First-principles data

GaNi$_2$Sb(100) (Pmn2$_1$), 7.3 Å film by PBE (remark: doubtful: it includes the strain energy of another functional's geometry) => surface energy σ 1.01 J/m^2